Crystal; Case; Theory; Remark; Result
substrate-free HfO2 film 6 cation layers thick, cut parallel to the (010) plane of the monoclinic P21/c crystal; surface loading of 2 HCl for every 26 Å² of each face; HSE06 on r²SCAN+rVV10 geometries; "not checked against measurements; sensitive to the arrangement of H; the k-mesh can miss a band edge"; "ionization energy averaged over both surfaces 8.48 eV; χ (mean of both faces) 3.50 eV; calculated band gap (counting any surface states) 4.98 eV"
substrate-free Hf0.5Zr0.5O2 film 5 cation layers thick, cut parallel to the (-111) plane of the monoclinic P21/c crystal; layered Hf/Zr ordering, 3 adsorbed NH3 per face, 44 Å² surface cell; r²SCAN+rVV10; "not checked against measurements; sensitive to the arrangement of H; the k-mesh can miss a band edge"; "ionisation potential referenced to the higher of the two faces' vacuum levels 4.47 eV; IP (surface with the lower vacuum level) 4.45 eV; electron affinity (EA) at the higher-vacuum-level face 0.74 eV; electron affinity Eea of the termination with the lower vacuum energy 0.72 eV; calculated band gap (counting any surface states) 3.73 eV"
unsupported 6-cation-layer ZrO2 (010) slab cleaved from the antipolar Pbca phase; Miller indices refer to a 10.1 × 5.3 × 5.1 Å cell, 2 O per 51 Å² cell on each surface replaced by 2 F each; r²SCAN+rVV10; "not checked against measurements; the k-mesh can miss a band edge"; "ionization energy averaged over both surfaces 8.23 eV; χ (mean of both faces) 3.94 eV; calculated band gap (counting any surface states) 4.30 eV"